Calculated properties

amorphous Si40O40N18C10H14 cell representing SiOCN with 11 at.% H, reaction Si-N + CH3OH → Si-OCH3 + H-N of one molecule with one Si-N bond, at one 1.74 Å bond picked for a low transition state, with the attacked Si bonded to 1 O and 3 N, and the leaving N to 3 Si at angles of 110° and 115° to the bond, in the product by r2SCAN+rVV10 (remark: the glass is a bond-switching model; the attacked bond doesn't fully break) -> distance from the attacked Si to the leaving N 1.93 Å, distance from the attacked Si to the molecule's O 1.75 Å, distance from the molecule's O to the transferred H 1.84 Å, distance from the leaving N to the transferred H 1.03 Å